First-principles data

Formula	Symmetry	Method	Static relative permittivity
TlMnAs3S6	P31c, no. 159	r2SCAN and PBEsol+U	14.4
beta-AgGaO2	-	r2SCAN	10.4
matlockite (PbClF)	-	r2SCAN	44.8
KCoO2	P4/nmm	r2SCAN+U and HSE06	8.4